Within r2SCAN, dizirconium silicide in I4/mcm is found to have a shear modulus of 95 GPa and a Young's modulus of 230 GPa.

Within r2SCAN, Ti3W in P21/m is found to have a shear modulus of 47 GPa and a Young's modulus of 127 GPa.

TaV5C4 in C2/m was studied in r2SCAN, where its shear modulus equals 122 GPa and its Young's modulus equals 314 GPa.

Hf2MoO6 in P-1 was studied in r2SCAN+U, where its shear modulus equals 115 GPa and its Young's modulus equals 297 GPa.

La2Ni3As4 in P-4m2 was studied in r2SCAN, where its shear modulus equals 55 GPa.

Within r2SCAN, La12Ni5In in Immm (no spin) is found to have a shear modulus of 11 GPa and a Young's modulus of 30.1 GPa.

Within r2SCAN, K2NaAlO3 in C2/m is found to have a shear modulus of 15 GPa and a Young's modulus of 40 GPa.

Within r2SCAN, Hf2MnSi2 in P4/mbm is found to have a shear modulus of 101 GPa and a Young's modulus of 245 GPa.

Pb3In4O12 in P-1 was studied in r2SCAN+rVV10, where its shear modulus equals 54 GPa and its Young's modulus equals 147 GPa.

DyNiAl2 in Cmcm was studied in r2SCAN, where its shear modulus equals 63 GPa and its Young's modulus equals 157 GPa.

Cu13Ga2 in C2/m was studied in r2SCAN, where its shear modulus equals 48 GPa and its Young's modulus equals 131 GPa.

Within r2SCAN+rVV10, ordered Hg0.5Zn0.5Te0.25S0.75 in C2 is found to have a shear modulus of 21 GPa and a Young's modulus of 57 GPa.

Bi2FeGaO6 in R3 was studied in r2SCAN, where its shear modulus equals 35 GPa and its Young's modulus equals 94 GPa.

Within r2SCAN, ordered MgSe0.2S0.8 in I4/mmm is found to have a shear modulus of 55 GPa and a Young's modulus of 132 GPa.

AgHg2GaTe4 in I-42m was studied in r2SCAN+rVV10, where its shear modulus equals 15 GPa and its Young's modulus equals 41 GPa.

Within r2SCAN+rVV10, CaY2Te4 in P2/m is found to have a shear modulus of 25 GPa and a Young's modulus of 60 GPa.

Within r2SCAN, CaAg2O4 in I4_1/a is found to have a shear modulus of 49 GPa and a Young's modulus of 129 GPa.

Y2CSe in R-3m was studied in r2SCAN, where its shear modulus equals 73 GPa and its Young's modulus equals 178 GPa.

Within r2SCAN+U, BiCu6O8Br in Fm-3m is found to have a shear modulus of 55 GPa and a Young's modulus of 146 GPa.

ZrNbSn in I4/mmm was studied in r2SCAN, where its shear modulus equals 47 GPa and its Young's modulus equals 125 GPa.

FeB-type MnB in Pnma was studied in r2SCAN+rVV10, where its shear modulus equals 198 GPa and its Young's modulus equals 479 GPa.

Within r2SCAN, Ta2NbOs in Fm-3m is found to have a shear modulus of 109 GPa and a Young's modulus of 286 GPa.

HoMnSn2 in P2_1/m was studied in r2SCAN, where its shear modulus equals 25 GPa and its Young's modulus equals 66 GPa.

Within r2SCAN, MnAu3 in P6_3/mmc is found to have a shear modulus of 27 GPa and a Young's modulus of 76 GPa.

In3AlBi4 in P-43m was studied in r2SCAN+rVV10, where its shear modulus equals 10 GPa and its Young's modulus equals 26 GPa.

LiC3H2N7·H2O in P-1 was studied in r2SCAN+rVV10, where its shear modulus equals 11 GPa and its Young's modulus equals 29 GPa.

Within r2SCAN+rVV10, Te2Se in P6_3mc is found to have a shear modulus of 14 GPa and a Young's modulus of 36 GPa.

Rb2Mn3S4 in Ibam was studied in r2SCAN, where its shear modulus equals 17 GPa and its Young's modulus equals 42 GPa.

Within r2SCAN+rVV10, PbP2S6 in R3 is found to have a shear modulus of 14 GPa and a Young's modulus of 35 GPa.

Within r2SCAN, SC16 gallium monoarsenide in Pa-3 is found to have a shear modulus of 52 GPa and a Young's modulus of 124 GPa. When GaAs (F-43m) is measured, the shear modulus is 46.6 GPa. When GaAs (zincblende, F-43m) is measured, the Young's modulus is 120 GPa.

AlSiTe in R-3m was studied in r2SCAN+rVV10, where its shear modulus equals 23 GPa and its Young's modulus equals 55 GPa.

Within r2SCAN, ScRu2 in P63/mmc is found to have a shear modulus of 51.2 GPa and a Young's modulus of 142 GPa.